r2SCAN+rVV10 gives an O atom (bonded to 2 Si and Ti of the surface) of reacted W(CO)6 (split into C6O5W (on Si and Ti) and O (on Si and Ti)) on clean C54-TiSi2(001) (surface concentration Γ = 0.64 nm⁻²) (remark: the thin slab distorts; the surface is metastable, as it has a lower form; other products may be lower) a distance from O to the nearest surface Si atom of 1.77 angstrom, a d_max(O–Si_surf) of 1.78 angstrom, an adsorbate–substrate bond distance d(O–Ti) of 2.14 angstrom and a z coordinate relative to the highest non-hydrogen atom of the slab without adsorbate of 0.8 angstrom.